* Ge3SSeTe [Cm], +6.75% shear strain between [010] and [001]: PET-MAD-S 1.6 (machine-learned potential) strain-induced change in total energy 14.11 meV atom⁻¹, stress in shear 2.672 GPa